Computed values

We ran PBE0-D3(BJ)/SMD//B3LYP-D4 with 12 explicit outer waters on the reaction [TeOF₃(OH)₂]⁻(aq) ⇌ [TeO₂F₃(OH)]²⁻(aq) + H⁺(aq) (remark: the same calculation in ωB97M-V/SMD missed its lab check; the method's mean absolute error on like measurements is 2.2 log units) and found that its pKa value at 25 °C is 5.5.
When a freestanding (101)-oriented Hf₀.₅Zr₀.₅O₂ thin film 8 cation layers thick, cut from the ferroelectric orthorhombic Pca2_1 phase (polar c axis, layer-by-layer Hf/Zr ordering, 5 adsorbed H₂O per face per 37 Å² surface unit cell) is calculated with r2SCAN+rVV10 (remark: not checked against measurements), the average bond length of 3-fold coordinated O at the positive polar surface is 2.09 Å, the average q_Bader of O bound to 3 cations (P+ face) is -1.32 e, the mean metal–OH distance for OH bonded to 1 metal atom at the positive polar face is 2.11 Å, the mean Bader charge on OH bonded to 1 cation at the positive polar face is -0.69 e, the average M–(μ_2-OH) bond length at the P+ surface is 2.16 Å and the average net Bader charge of 2-fold cation-coordinated OH at the positive polar surface is -0.69 e.
When Co(tmeda)(C2H4) adsorbed on Co(0001) (tmeda: tetramethylethylenediamine) is calculated with rev-vdW-DF2, the shortest bond from adsorbate Co to surface Co is 2.27 Å, the shortest C–Co bond length between adsorbate and surface is 2.07 Å, the length of the Co–C bond in the adsorbed state is 2.19 Å, the length of the longest C-C bond within the adsorbed species is 1.51 Å, the length of the Co–N bond in the adsorbed state is 2.27 Å and the length of the C–N bond in the adsorbed state is 1.48 Å.
We ran transition-state theory on HSE06-D3(BJ)//r2SCAN+rVV10 with a ωB97M-V cluster correction on the etch step (*Si)2(*SiH)Ge(OH) + H2O(g) → (*Si)(*SiH)Ge(OH)2 + *SiH (H2O breaking the Ge-Si back bond) on Si₀.₅Ge₀.₅(100)(2×1) with two H per dimer (one on each atom) (Ge site, starting coordination 1 O (1.81 Å) + 3 Si (2.40, 2.42, 2.46 Å), rupture of the 2.42 Å bond, lateral cell area 1.22 nm²) (remark: r2SCAN+rVV10 missed its lab check on barriers; one random arrangement of the alloy) and found that its log10 of the rate of passage through the TS in s⁻¹ per free site from the gas-phase reactant at 1 Torr and 25 °C is -21.6, its log10 of the rate of passage through the TS in s⁻¹ per free site from the gas-phase reactant at 1 Torr and 250 °C is -11.6, its log10 of the rate of passage through the TS in s⁻¹ per free site from the gas-phase reactant at 1 Torr and 600 °C is -6.2, its log10 of the elementary-step rate constant in s⁻¹ from the adsorbed state at T = 25 °C is -19.2, its log10 of the elementary-step rate constant in s⁻¹ from the adsorbed state at T = 250 °C is -6.2 and its log10 of the elementary-step rate constant in s⁻¹ from the adsorbed state at T = 600 °C is 0.7.
We ran LAK on r2SCAN geometries on a Ga atom (neighbours O at 1.89, 1.89, 1.93, 2.00 and 2.11 Å; nearest metal Ga at 2.99 Å; 2.66 Å from the defect) at interstitial H (charge 0; as H on metal; nearest metals Zn at 1.8 Å, Ga at 2.6 Å, Ga at 2.7 Å, Ga at 2.9 Å and Zn at 3.1 Å) in amorphous In-Ga-Zn oxide (In:Ga:Zn = 2:3:1) (remark: a learned potential made the glass; the isotropic part lacks core polarization; this form is never the stable one in HSE06) and found that its Ga-69 isotropic HFCC is -28.2 MHz, its ⁶⁹Ga principal HFCC (smallest in magnitude) is -27.9 MHz, its principal ⁶⁹Ga hyperfine coupling constant of intermediate magnitude is -28.1 MHz and its ⁶⁹Ga hyperfine principal value (largest in magnitude) is -28.8 MHz.
We ran rev-vdW-DF2//r2SCAN+rVV10 on tetrakis(dimethylamido)molybdenum adsorbed on a full inhibitor layer of butanethiol (bound by BuSH → C4H9S* + ½ H2; 5.6 per nm²) on clean TiN(100) (simulation cell cross-section 1.78 nm²) (remark: not checked against measurements; the reference layer relaxed to a lower form) and found that its energy of molecular adsorption, with negative values meaning bound is -0.56 eV.
When an In atom (bonded to 5 O at 2.09 to 2.16 Å) in amorphous InGaZnO_x (In/Ga/Zn molar ratio 4/1/1) (quenched sample no. 1, free of defects) is calculated with r2SCAN with semicore states (remark: such values missed their lab check, which had only other elements; a learned potential made the glass), the ¹¹⁵In quadrupolar coupling constant C_Q is 190 MHz.
When a Ge atom (bonded to 2 H, and to 3 Cu of the surface) of intact adsorbed GeH2 on bare (111)-oriented copper surface (1.14 nm⁻² coverage) is calculated with PBEsol ΔSCF on r2SCAN+rVV10 geometries (remark: not checked against measurements; a 3p hole stands in for the 3d one; at best metastable, as a reacted form is lower), the ΔE_B(Ge 3d5/2) relative to Ge bound to 2 H in GeH₂(g), with the adsorbate-free work function φ added to the Fermi-referenced E_B is -3.97 eV.
We ran DD-r2SCAN on the V_Ge–Hᵢ complex in rutile GeO₂ [P4₂/mnm] (most favourable atomic arrangement for each defect charge) (remark: not checked against measurements) and found that its lowest principal value of the force dipole tensor at defect charge q = -3, Fermi level at the top of the valence band (positive when it dilates the crystal) is 4.0 eV, its second-largest principal value of the elastic dipole tensor P_ij at q = -3 with the Fermi level at the valence band edge (positive sign for expansion) is 13.2 eV and its largest eigenvalue of the defect force-dipole tensor at charge -3, with the Fermi level at the valence band edge (positive when the defect expands the lattice) is 14.7 eV.
We ran HSE06//r2SCAN+rVV10 on the removal of one surface atom as H2O(g) on monoclinic HfO₂(-111) bearing 2.3 terminal and 2.3 bridging OH groups per nm², after uptake of 4.6 HF per nm² (1.31 nm^2 surface supercell) (remark: not checked against measurements; a rebuilt layer, which a real surface needn't reach; an upper bound) and found that its minimum removal energy over the sites sampled, any ligands coming from the surface is 1.02 eV.
When the band of the bend of CH bonded to two C and Hf (the 6th highest in wavenumber of 6 such; 3 modes per cell) at the reacting site after the step Si-H* + HfCp(NMe2)3 → Si-Hf(C5H5)(NMe2)2* + HNMe2 on H-saturated Si(100)-2×1 (two H per dimer, one on each Si) (supercell cross-section 1.2 nm²) is calculated with rev-vdW-DF2 (remark: the product may have lower forms), the intensity-weighted band centre (harmonic) is 785 cm⁻¹.
We ran PBEsol ΔSCF on r2SCAN+rVV10 geometries on a surface O atom (bonded to Ga, In and Zn; 2.5 Å below the adsorbate-free surface's top heavy atom) beside reacted ZnEt2 (split into C2H5Zn (on O) and C2H5 (on In)) on bare a-InGaZnO₄ surface (0.86 nm⁻² coverage) (remark: its lab check passed, but had no case like this; one small patch, and a learned potential made the glass; other products may be lower) and found that its BE(O 1s) relative to E_vac of the surface prior to adsorption (single-line experimental calibration) is 536.12 eV and its binding energy offset of the oxygen 1s photoemission peak from the substrate's own peak is 0.03 eV.
When an unsupported (110) slab of rutile SnO₂ (space group P42/mnm) containing 4 cation layers (-2% in-plane biaxial strain, unpassivated) is calculated with r2SCAN+rVV10 (remark: the same calculation in HSE06 missed its lab check; the k-mesh can miss a band edge), the depth of the bulk valence band maximum below the average of the two surface vacuum levels is 8.66 eV.
We ran ωB97M-V without VV10//ωB97X-D3(BJ) on gaseous 2-C5F8 (name: octafluoro-2-pentyne) and found that its permanent dipole moment is 0.04 D and its mean static electronic polarisability is 10.1 Å^3.
When the aqueous conversion of [Ga(C3H3O4)(H2O)5]²⁺ (octahedral, singlet, ligand bound by 1 carboxyl O, protonated at carboxyl O) to [Ga(C3H3O4)(H2O)4]²⁺ (octahedral, singlet, ligand bound by 2 carboxyl O, protonated at carboxyl O) (balanced by liquid water; ligand, in any protonation state: malonate) is calculated with LC-ωPBE-D3(BJ)/SMD//B3LYP-D4 with no outer waters (remark: not checked against measurements), the standard Gibbs energy change at 25 °C is 1.7 kJ mol⁻¹.
We ran PBEsol on the step edge parallel to [1-10] between (110) terraces of RuAl [Pm-3m] (stepped (2 2 -1) surface, 6.0 Å terraces separated by unreconstructed monolayer-high steps, edge termination favored by PBEsol at the middle of the chemical potential range, least coordinated site Al with 7 neighbors, 0.5 Al atoms per period above the bulk-plus-terrace count, evaluated for the Al atom having 13 neighbors in a 3.09 Å radius) and found that its outward relaxation perpendicular to the vicinal surface relative to the bulk-terminated position is 0.01 Å and its mean signed deviation of bond lengths from their bulk values is -0.4 %.
When the bcc Mo/fcc Ir heterointerface with Mo(110) ∥ Ir(111) as the contact planes (stack order bottom → top, 14:15 coincidence-lattice match, strained by at most 1.1%, twist angle 11° between consecutive crystals' close-packed rows) is calculated with r2SCAN + Landauer transport (remark: this method missed its lab check; an idealized interface), the AR is 0.972 fΩ m², the mean electron reflection probability for incidence from the lower Mo is 48.5 %, the mean electron reflectivity seen from the upper Ir is 68.2 % and the conductance per area from the Landauer formula is 0.6005 ×10¹⁵ S/m².
We ran r2SCAN on Ru on Al's site in Al3Sc [Pm-3m] (rich limits set by the pure elements or spontaneous vacancies, ignoring other compounds) (remark: not checked against measurements) and found that its defect formation energy of dissolved Ru, Al-rich chemical potentials, bulk Ru reference is -0.56 eV and its defect formation energy of dissolved Ru, Sc-rich chemical potentials, bulk Ru reference is -1.22 eV.
We ran r2SCAN+rVV10 on antipolar orthorhombic Pbca Hf₀.₅Zr₀.₅O₂ with a titanium cation fraction of 6.25% (film constrained in plane to the (001) net of the polar phase, biaxially strained by -3%, own lowest-energy orientation, alloy modeled by one Hf₁₅Zr₁₅Ti₂O₆₄ SQS) and found that its volume per cation is 32.57 Å^3 and its mean in-plane stress (tensile positive) is -3.3 GPa.
When a surface Mo atom (bonded to H and 10 Mo; level with the adsorbate-free surface's top heavy atom; one of 6 alike) beside reacted GeH4 (split into GeH (on Mo) and 3 × H (on Mo)) on bare Mo(110) (coverage 0.89 per nm²) is calculated with PBEsol ΔSCF on r2SCAN+rVV10 geometries (remark: its lab check passed, but had no case like this; other products may be lower), the E_B(Mo 3d5/2) (E_F = 0, calibrated to one experimental line) is 227.71 eV and the binding energy offset of the molybdenum 3d5/2 photoemission peak from the substrate's own peak is -0.19 eV.
We ran HSE06 on r2SCAN geometries on an O atom (neighbours Ga at 1.85 Å (which has 3 O), Zn at 1.97 Å (4 O), Zn at 2.03 Å (4 O), Zn at 2.04 Å (4 O); 2.83 Å from the defect) at an O vacancy (charge +1; the missing O was bonded to 1 Ga and 2 Zn; nearest metals Ga at 1.7 Å, Zn at 1.9 Å, Zn at 2.0 Å, Ga at 3.1 Å and Zn at 3.2 Å) in amorphous Ga-Zn oxide (Ga:Zn = 1:5) (remark: not checked against measurements; a learned potential made the glass; this form is never the stable one in HSE06) and found that its A_iso(¹⁷O) is -40.0 MHz, its smallest-magnitude ¹⁷O A-tensor principal component is -30.3 MHz, its ¹⁷O hyperfine tensor eigenvalue of second-largest magnitude is -30.6 MHz and its ¹⁷O hyperfine tensor eigenvalue of greatest magnitude is -59.1 MHz.
When the gas-phase dissociation Rh(MeCp)(CO) → Rh(MeCp) + CO is calculated with PBE0-D3(BJ)//ωB97X-D3(BJ) (remark: not checked against measurements; a ground state's spin is unsure), the bond dissociation energy at 0 K is 2.12 eV.
When a Zn atom (bonded to 4 O; 3.64 Å from the defect) at an O vacancy holding one H (charge +1; as H on metal; the missing O was bonded to 3 In and 1 Zn; nearest metals Zn at 1.9 Å, In at 2.2 Å, In at 2.3 Å, In at 2.7 Å and Zn at 3.6 Å) in amorphous In-Ga-Zn oxide (In:Ga:Zn = 1:1:2) is calculated with HSE06 on r2SCAN geometries (remark: such values missed their lab check; a learned potential made the glass; includes a lasting rearrangement of the glass), the ⁶⁷Zn quadrupolar coupling constant C_Q is 39.6 MHz.
We ran r2SCAN on In- and Nb-codoped o-HfO₂ (Pca2₁), In at 12.5% and Nb at 12.5% of the cation sublattice (0 GPa, one Hf₂₄In₄Nb₄O₆₄ quasirandom supercell, spatially uniform +P to −P switching, cross-plane oxygen motion through Pbcm) (remark: not checked against measurements) and found that its polarization switching barrier is 158.7 meV per formula unit, its total energy change on polarization reversal with the dopant configuration frozen is 3.1 meV per formula unit and its spontaneous polarisation along c, taken as half the switched charge is 70.2 μC cm⁻².
When the reaction CH* → C* + H* on Ni-terminated δ-Ni2Si(100) (axes b < a < c) is calculated with harmonic transition-state theory on RPBE//rev-vdW-DF2, the log₁₀ of the forward rate constant k_f (s⁻¹) at 200 °C is 2.4, the log₁₀ of the forward rate constant k_f (s⁻¹) at 300 °C is 4.4, the log₁₀ of the forward rate constant k_f (s⁻¹) at 400 °C is 5.8 and the log10(k_rev/s⁻¹) at 300 °C, per site at unit coverages is 8.6.
We ran r2SCAN + Kubo-Greenwood on PBEsol geometries on random vacancies on the Si sublattice of TiSi [Pnma] (12% of Si sites, equivalent to 6.2 per 100 total lattice sites, no thermal vibrations, isotropic average) (remark: not checked against measurements; may be somewhat high, as the method gives the perfect crystal a resistivity too; the host has few or slow carriers, so it may be off severalfold) and found that its electrical resistivity in the T → 0 limit is 160 μΩ·cm and its ρ_res/c (c = defect concentration) is 26 μΩ cm per % of sites.
When vacancy-compensated Al-doped Pca2₁ HfO₂, Al on 6.25% of cation sites and vacancies on 1.56% of O sites ((001) film with ε_xx = ε_yy = -2% in the film plane, one Hf₃₀Al₂O₆₃ SQS supercell, all polar units switched together via the tetragonal phase) is calculated with HSE06 on r2SCAN+rVV10 geometries, the computed energy gap (at the transition state) is 5.6 eV.
We ran PBEsol on tin-doped Hf₀.₅Zr₀.₅O₂ in the polar Pca2_1 phase, Sn on 6.25% of cation sites ((001) film with ε_xx = ε_yy = 0% in the film plane, one quasirandom Hf₁₅Zr₁₅Sn₂O₆₄ supercell, monodomain, index 1 for the long axis, index 3 for the polarization direction relative to fluorite) (remark: not checked against measurements) and found that its e33 is -1.69 C m⁻², its e31 is -2.05 C m⁻², its e32 is -1.72 C m⁻², its e15 is -0.32 C m⁻² and its e24 is 0.63 C m⁻².
We ran harmonic transition-state theory on rev-vdW-DF2 on the reaction SiF2I2* → SiF2I* + I* on Si-terminated C54-TiSi2(111) (remark: this method missed its lab check on barriers) and found that its log₁₀ of the forward rate constant k_f (s⁻¹) at 200 °C is 10.9, its log₁₀ of the forward rate constant k_f (s⁻¹) at 300 °C is 11.2, its log₁₀ of the forward rate constant k_f (s⁻¹) at 400 °C is 11.4, its log10(k_rev/s⁻¹) at 300 °C, per site at unit coverages is 1.1 and its log10 of the fraction of gas-phase collisions with the surface that lead to reaction at 300 °C is -2.2.
When an O atom (neighbours Ga at 1.86 Å (which has 4 O), Ga at 1.92 Å (5 O), In at 2.08 Å (6 O); 2.45 Å from the defect) at interstitial H (charge -1; as H on metal; nearest metals Zn at 1.7 Å, Ga at 1.9 Å, Ga at 2.5 Å, Ga at 2.8 Å and Zn at 3.1 Å) in amorphous InGaZnO_x (In/Ga/Zn molar ratio 1/2/1) is calculated with LAK ΔSCF on r2SCAN geometries (remark: not checked against measurements; a learned potential made the glass; usually not the lowest form at this charge; includes a lasting rearrangement of the glass; without the cell's charged background, about 0.2 eV higher per unit of positive charge), the O 1s BE shift vs. mean O BE of the defect-free film is -0.29 eV.
When the initial uptake of tricarbonyl(2,3-dimethylbutadiene)ruthenium after the inhibitor aniline (100 Pa; a layer with a one-molecule gap in each cell wherever it stays) on bare Ru(0001) versus methylated amorphous SiO2 (a model of SiOCH), with 2.8 Si-CH3 and 1.4 OH per nm² (precursor at 10 Pa) is calculated with transition-state theory on optB88-vdW//r2SCAN+rVV10 (no better than guessing on published processes) (remark: r2SCAN+rVV10 missed its lab check on sticking probabilities; first steps on ideal surfaces, not a film's selectivity; one patch of a glass that a learned potential made; the slab may have a lower form; this approach missed its lab check on selectivity; uptake on Ru(0001) may be too high; uptake on SiOCH is rough), the base-10 logarithm of the uptake rate on Ru(0001) relative to SiOCH at 150 °C is 10.5.
When a V_Al center in alpha-Al₂O₃ (charge -3, atom: O with 3 Al at 1.76 to 1.85 Å, 2.1 Å from the defect) is calculated with HSE06 ΔSCF on r2SCAN geometries (remark: such values missed their lab check), the O 1s core-level binding energy shift from the defect-free crystal is -2.01 eV.